DFT results

formula	system	functional	length of the As-C bond before it breaks [Å]
otherwise bare β2(2×4)-reconstructed InAs(001) surface	reaction CH3* → CH3(g) (desorption of a radical) at a surface As atom, a neighbouring As bears nothing, the dimer is a top one, 2.96 nm² cell	r2SCAN+rVV10	1.97